Calculated properties

We ran DFT-r2SCAN on monoclinic Mo2BaTeO9 and found that its energy separation ΔE to the next valence band is 0.03 eV.
We ran DFT-r2SCAN on CaLa6Y (space group P4/mmm) and found that its La–La nearest-neighbor distance is 3.74 Å, its minimum lanthanum–yttrium bond distance d_min is 3.74 Å and its minimum calcium–lanthanum bond distance d_min is 3.78 Å.
We ran r2SCAN+U shifted to the HSE06 gap on FeCm2SbO7 (space group Imma) and found that its refractive index at 589 nm for light polarized along a is 2.21, its RI at 589 nm (along b) is 2.14 and its c-axis refractive index at 589 nm is 2.16.
We ran DFT-r2SCAN on AuCu2La2 (space group C2/m) and found that its lanthanum 5d density of states at the Fermi energy per eV per lanthanum atom is 1.20, its lanthanum 4f density of states at the Fermi energy per eV per lanthanum atom is 0.12, its copper 3d density of states at the Fermi energy per eV per copper atom is 0.072 and its gold 5d density of states at the Fermi energy per eV per gold atom is 0.062.
When K3Y3USe8 (space group R-3m) is calculated with DFT-HSE06, the calculated E_g is 2.5 eV.
When Nb4CoGa (space group P4/mcc) is calculated with DFT-r2SCAN, the worst-axis resistivity scaling figure of merit ρ_0 × λ is 19.0 ×10⁻¹⁶ Ω m².
When Sn4AuSb5 (space group I4/mmm) is calculated with r2SCAN+rVV10, the cell volume per atom is 27 Å³ per atom.
We ran DFT-HSE06 on PtLi7O6 (space group R3) and found that its calculated direct band gap is 0.63 eV.
When Au3Rb2CsP2 (space group R-3m) is calculated with r2SCAN+rVV10, the energy separation ΔE to the next valence band is 0.23 eV.
When Al7Cu5Y (space group Imm2) is calculated with DFT-r2SCAN, the stiffness coefficient c11 is 219 GPa, the stiffness coefficient c12 is 69.6 GPa, the stiffness coefficient c13 is 55.5 GPa, the stiffness coefficient c22 is 236 GPa, the stiffness coefficient c23 is 57.5 GPa and the stiffness coefficient c33 is 257 GPa.
When HfCuRbSe2S (space group Cmcm) is calculated with DFT-HSE06, the calculated direct band gap is 1.36 eV, the calculated band-gap energy (incl. SOC) is 1.33 eV and the calculated smallest direct gap including spin–orbit coupling (SOC) is 1.33 eV.
We ran DFT-r2SCAN on YZrGa4 (space group Immm) and found that its Im ε_inter at ħω = 3 eV is 18 and its Im ε_inter at ħω = 5 eV is 13.
We ran r2SCAN+rVV10 on 119Sn Mössbauer spectroscopy of SnRa4I4 (space group C2/m) and found that its Sn Mössbauer isomer shift with respect to CaSnO3 or SnO2 is 1.94 mm/s, its QS(Sn) is -0.20 mm/s, its principal EFG component V_zz at the Sn site is 2.21 ×10²¹ V/m² and its EFG asymmetry parameter η at the Sn site is 0.78.
When ordered PdIn0.5Ga2.5 (space group Immm) is calculated with DFT-r2SCAN, the cell volume per atom is 17 Å³ per atom.
When Sm2PdO4 (space group Cmce) is calculated with DFT-r2SCAN, the hole effective mass along c is 1.4 mₑ, the hole effective mass along the b axis is 1.4 mₑ and the hole effective mass along a is 49 mₑ.
When SnPdIrMg (space group F-43m) is calculated with DFT-r2SCAN, the D(E_F) is 0.46 per eV per atom.